Mg substituting for Cu in Cu2CdSnTeSe3 (space group Cm, no. 8) (in the growth environment that most promotes this defect) was studied in r2SCAN+rVV10 with HSE06 band edges, where its formation energy with Fermi level at valence band top (charge +1) equals 0.17 eV and its formation energy with Fermi level at valence band top (charge 0) equals 0.76 eV.